Calculated properties

crystal; functional; remark; formation energy when neutral (Mo-rich, with Nb from bcc Nb and C from graphite) [eV]; formation energy when neutral (S-rich, with Nb from bcc Nb and C from graphite) [eV]
neighbouring Nb_Mo + C_S defect pair in a free-standing 2H-MoS2 monolayer; r²SCAN+rVV10; "a lower bound, as the guest's own compounds aren't counted; not checked against measurements"; 2.10; 0.71